Computed values

According to PBE, Sc2CrFeB4 (Pmmn, #59) has a unit cell dimension a of 3.286 angstrom, a lattice parameter b of 9.720 angstrom and a lattice constant c of 5.691 angstrom. At the PET-OMat-S (machine-learned potential) level, Zr3Co3Ge2Si (P-6, #174) shows a lowest zone-centre optic mode frequency (negative when imaginary) of 63.79 cm-1.